rev-vdW-DF2 gives the band of the O-H stretch of weakly hydrogen-bonded OH bonded to Si (2 modes per cell) at the reacting site before the step O-HfCl3* + H2O → O-HfCl2(OH)* + HCl (earlier: HfCl4 binds at O-H and loses Cl as HCl) on hydroxylated α-cristobalite SiO2(101) (single silanols, 4.9 OH/nm²) (slab model with a cell area of 1.6 nm²) (remark: not checked against measurements) an IR intensity per cell with the field normal to the surface of 75 km/mol. transition-state theory on HSE06-D3(BJ)//r2SCAN+rVV10 gives the reaction Si-H* + Ru(PhEt)(Et-chd) → Si-Ru(Et-chd)(PhEt·H)* (Ru(PhEt)(Et-chd) = (1-ethyl-1,4-cyclohexadiene)(ethylbenzene)ruthenium) on Si(100)-(2×1), with one H on each dimer atom (1.18 nm² cell, gas at 10 Pa) (remark: r2SCAN+rVV10 missed its lab check on sticking probabilities; a higher saddle may lie on the way; a lower path may exist; crowded by its periodic images; the path runs on past a lower product; the product can fall back, so it assumes a further step that takes 1 s; with estimated vibrations) a log10 of the net turnover frequency in s⁻¹ at 150 °C, neglecting competing reactions of -16.6, a log10 of the net turnover frequency in s⁻¹ at 250 °C, neglecting competing reactions of -16.7, a log10 of the net turnover frequency in s⁻¹ at 350 °C, neglecting competing reactions of -16.7 and a log10 of the net turnover frequency in s⁻¹ at 450 °C, neglecting competing reactions of -16.8. r2SCAN-D4//ωB97M-V predicts that the gas-phase reaction Sn(iPr-amd)2 + H2O → Sn(OH)(iPr-amd) + HiPr-amd (iPr-amd: N,N'-diisopropylacetamidinato) (remark: not checked against measurements; the saddle lies below the separated products; the reactants first form a complex; the barrier from the reactants' complex may be much higher) has a single-step enthalpy barrier at 298 K from separated reactants of -16.9 kJ/mol. transition-state theory on r2SCAN+rVV10 predicts that the reaction [C2H5O]* + MoCl5 → Cl* + [C2H5O]MoCl4 at a full inhibitor layer of ethanol (bound by EtOH + OH* → C2H5O* + H2O; 5.9 per nm²) on amorphous HfO2 with 6.7 OH per nm² (1.19 nm² cell, gas at 10 Pa) (remark: not checked against measurements; an unconfirmed saddle; one patch of a glass that a learned potential made; with estimated vibrations) has a log10 A (s⁻¹), reaction from the adsorbed state, 400 °C of 10.8 and a base-10 logarithm of the unimolecular rate constant from the adsorbed state in s⁻¹ at 400 °C of 2.9. r2SCAN meta-GGA gives the Ca(Ga)–C(O) complex in beta-gallium sesquioxide (space group C2/m, #12) (charge 0, at a 6-fold site of Ga and a 3-fold site of O, C1 symmetry, atom: the defect's C, with 1 O, 2 Ga and 1 Ca as neighbours) an Einstein frequency along the stiffest axis (all other atoms fixed) of 823 cm⁻¹, a second-highest vibrational wavenumber from the single-atom partial Hessian (all other atoms frozen) of 746 cm⁻¹ and an Einstein-oscillator wavenumber ν̃_E for one atom vibrating along its axis of smallest force constant in an otherwise rigid lattice of 431 cm⁻¹. r2SCAN meta-GGA gives an ordered alloy with Al on 1 of 8 Ga sites in GaAs (gallium monoarsenide) (space group F-43m, #216) (Ga7AlAs8 (F-43m), uncharged cell, stretched in the [111] direction with all other strains free to relax) a lateral strain ε_lat normal to the plane containing the load axis and [1-10] at 1% longitudinal tensile strain of -0.2 %, a lateral strain ε_lat normal to the plane containing the load axis and [1-10] at 2.5% longitudinal tensile strain of -0.4 %, a lateral strain ε_lat normal to the plane containing the load axis and [1-10] at 5% longitudinal tensile strain of -0.8 %, a lateral strain ε_lat normal to the plane containing the load axis and [1-10] at 7.5% longitudinal tensile strain of -1.0 %, a lateral strain ε_lat normal to the plane containing the load axis and [1-10] at 10% longitudinal tensile strain of -1.2 % and a lateral strain ε_lat normal to the plane containing the load axis and [1-10] at 12.5% longitudinal tensile strain of -1.4 %. PBEsol on r2SCAN geometries predicts that slip by 1/2[1-10] on (111) in SiC (space group F-43m) (in the shuffle set) (remark: not checked against measurements) has a γ_usf, relaxed parallel as well as perpendicular to the slip plane of 3341 mJ/m². ωB97M-V/SMD//B3LYP-D4 predicts that the aqueous cleavage of the Y-O bond of Y(OH)F(H2O)-OY(OH)2(H2O) (a cluster model of Y2O3) by water (3 further explicit waters, in pure water, hydrolysis) (remark: this method missed its lab check; includes the metal's uptake of water; the metal may hold too few waters; forms with a further bridge, which can be much lower, were left out) has a Gibbs energy change ΔG for forming the prereaction complex from the separated reactants at 25 °C of -77.2 kJ/mol, a Gibbs energy of activation Δ‡G from separated reactants (yttrium–oxygen bond cleavage, T = 25 °C) of -29.1 kJ/mol and a ΔG(separated reactants → product complex) at 25 °C of -43.8 kJ/mol. harmonic transition-state theory on r2SCAN+rVV10//rev-vdW-DF2 predicts that CH3OH* + Br* → CH3O* + HBr* on Mo(110) (remark: the same calculation in rev-vdW-DF2 missed its lab check on barriers) has a log10(kf/s⁻¹) at 200 °C, per site at unit coverages of -1.2, a log10(kf/s⁻¹) at 300 °C, per site at unit coverages of 1.2, a log10(kf/s⁻¹) at 400 °C, per site at unit coverages of 2.9 and a log10 kb (s⁻¹ per site, unit coverages) at 300 °C of 9.9. r2SCAN meta-GGA predicts that an O atom (bonded to 3 In; to 3 In and 1 Ga without the defect; 3.06 Å from the defect) at an O vacancy (charge +2; the missing O was bonded to 1 In, 1 Ga and 1 Zn; nearest metals Ga at 2.3 Å, In at 2.5 Å, Zn at 2.7 Å, Ga at 2.7 Å and Ga at 3.2 Å) in a-InGaZnO4 (remark: such values missed their lab check; a learned potential made the glass) has a nuclear quadrupole coupling constant C_Q of ¹⁷O of 3.63 MHz and a quadrupolar asymmetry of 0.16. DLPNO-CCSD(T)/CBS//B3LYP-D4 plus ωB97M-V/SMD solvation gives H2O2 + Mo(O)2(OH)(OMo(O)2(OH)) → Mo(O)2(OH)2 + Mo(O)2(OH)(OOH) (in water) (1 molar in pure water, molecules treated as undissociated, explicit solvent omitted) (remark: checked against only a few measurements) a reaction free energy at 25 °C of 25.4 kJ/mol. PBEsol on r2SCAN+rVV10 geometries predicts that an unsupported (100) slab of rutile TiO2 (space group P42/mnm) containing 6 cation layers (peroxo groups on both faces, from 2 extra O on each per 54 Å², 2×2 cell) (remark: not checked against measurements; these methods wrongly put other TiO2 phases below rutile) has a relative energy (bulk P42/mnm rutile plus free O2 at 0 K taken as zero) of 267.0 meV per cation.